Crystal & Case & Functional & Remark & Leaving-group distance d(Si–O_lg) at the attacked Si [Å] & Internuclear distance r between the attacked silicon and the chlorine of the attacking molecule [Å] & Distance between the attacking molecule's chlorine and the transferring hydrogen [Å] & Internuclear distance r from the migrating H to the leaving-group O [Å] \\
\hline
low-density amorphous SiO2 network & reaction Si-O + HCl → Si-Cl + H-O of one molecule with one Si-O bond, at a single Si–O bond (length 1.64 Å) picked for a low-lying product, the Si attacked having 4 O bonded and the O leaving having 2 Si, angled 134° to the bond, product structure & r²SCAN+rVV10 & the glass is a bond-switching model & 3.60 & 2.03 & 3.37 & 0.97 \\